First-principles data

r²SCAN run on barium calcium aluminum germanide BaCa2Al2Ge2 [Immm] finished: CIELAB lightness L* = 70, CIELAB a* = -2, yellowness (b*) = -2, CIE 1976 a,b chroma = 3
r²SCAN run on Ca3YNi8 [R3m] finished: Y 4d orbital occupancy per atom = 2.5, yttrium 4d band centre (filled states only, Fermi level at zero) = -2.50 eV, Ni 3d orbital occupancy per atom = 9.0, nickel 3d band centre (filled states only, Fermi level at zero) = -1.75 eV
HSE06 run on Li2MnCl6 [P21/c] finished: maximum magnitude of the atomic-sphere moment μ(Mn) = 3.19 μB
r²SCAN run on Ca2Au2Ge [C2/c] finished: Au 5d orbital occupancy per atom = 9.8, gold 5d band centre (filled states only, Fermi level at zero) = -5.09 eV, Ge 4s orbital occupancy per atom = 1.7, germanium 4s band centre (filled states only, Fermi level at zero) = -8.46 eV, Ge 4p orbital occupancy per atom = 3.8, germanium 4p band centre (filled states only, Fermi level at zero) = -2.60 eV
r²SCAN run on Sc6Ge2PTe3 [C2/m] finished: nearest-neighbour bond length d(Sc–P) = 2.69 Å, nearest-neighbour bond length d(Sc–Ge) = 2.71 Å, nearest-neighbour bond length d(Sc–Te) = 2.98 Å
r2SCAN+U run on strontium cobalt platinum oxide Sr2CoPtO6 [P2_1/c] finished: magnetic moment = 0.5 μB per atom
r2SCAN+U+rVV10 run on potassium magnesium iron chloride KMgFe2Cl8 [C2/m] finished: average Bader charge of K = 0.89 e, average Bader charge of Mg = 1.74 e, average Bader charge of Fe = 1.50 e, average Bader charge of Cl = -0.71 e
r²SCAN run on HfTaCN [R3m] finished: 11 component of the elastic stiffness tensor in Voigt notation = 542 GPa, 12 component of the elastic stiffness tensor in Voigt notation = 168 GPa, 13 component of the elastic stiffness tensor in Voigt notation = 190 GPa, 33 component of the elastic stiffness tensor in Voigt notation = 507 GPa, 44 component of the elastic stiffness tensor in Voigt notation = 206 GPa, 14 component of the elastic stiffness tensor in Voigt notation = 39.8 GPa
r2SCAN+rVV10 run on indium(III) selenide (In2Se3) [I4_1/amd] finished: m_e* (DOS) = 0.11 m_0, CB effective density of states at 300 K = 9.4e+17 per cm³, energy of the next conduction band above the lowest one = 0.58 eV, m_h = 1.2 m_0, hole DOS effective mass = 3.5 m_0, effective density of states for holes at T = 300 K = 1.7e+20 per cm³
r2SCAN+rVV10 shifted to the HSE06 gap run on C16H8F6O2 [P2_1/c] finished: refractive index at 589 nm at 9° to the c axis = 1.74, index of refraction for b-polarized light (589 nm) = 1.97, refractive index at 589 nm nearly normal to the bc plane = 2.08
r²SCAN run on magnesium cadmium oxide Mg2CdO3 [Cc] finished: energy offset between the first and second valence bands = 0.09 eV
r²SCAN run on K2CdP2O7 [C2/c] finished: K 3p orbital occupancy per atom = 6.0, DOS-weighted average of E − E_VBM over occupied K 3p states = -11.31 eV, Cd 4d orbital occupancy per atom = 10, DOS-weighted average of E − E_VBM over occupied Cd 4d states = -5.79 eV, P 3p orbital occupancy per atom = 1.1, DOS-weighted average of E − E_VBM over occupied P 3p states = -4.89 eV